Computed values

Task: estimate the r²SCAN+rVV10 result for SrSbF [P21/m].
Answer: computed band-gap energy 0.0 eV

Task: estimate the HSE result for CaScF5 [C2/c].
Answer: computed band-gap energy 9.0 eV

Q: What does HSE give for KCaCrO4 [P21/m]?
A: The computed band-gap energy is 2.2 eV.

Task: estimate the HSE result for NiTeF6 [R-3].
Answer: computed band-gap energy 4.8 eV

Q: What does HSE give for NaSbBr4 [C2]?
A: The computed band-gap energy is 2.9 eV.

Task: estimate the HSE result for C10H8O4N6 [P-1].
Answer: computed band-gap energy 3.7 eV

Task: estimate the r²SCAN+rVV10 result for CuPd3O8 [C2/m].
Answer: computed band-gap energy 0.1 eV

Q: What does HSE give for Pr2OSe2 [P21/c] (remark: 4f levels left out)?
A: The computed band-gap energy is 2.9 eV.

Task: estimate the HSE result for NiCr3(SO4)6 [R3].
Answer: computed band-gap energy 1.0 eV

Q: What does r²SCAN+rVV10 give for C10H12Cl4MnN2 [P-1]?
A: The computed band-gap energy is 2.3 eV.

Task: estimate the HSE result for Al2CrS4 [P-1].
Answer: computed band-gap energy 2.1 eV

Task: estimate the HSE result for Ba3P3I2 [Pnma].
Answer: computed band-gap energy 0.0 eV

Task: estimate the HSE result for Rb3UF7 [Cm].
Answer: computed band-gap energy 3.6 eV

As measured, BaGa2GeS6 (trigonal, R3) has a band gap of 3.26 eV.
Task: estimate the HSE result for BGGS [P1].
Answer: computed band-gap energy 3.9 eV

Q: What does HSE give for SrV13O18 [P1]?
A: The computed band-gap energy is 1.5 eV.

Task: estimate the r²SCAN result for Ta6S [P-1].
Answer: computed band-gap energy 0.0 eV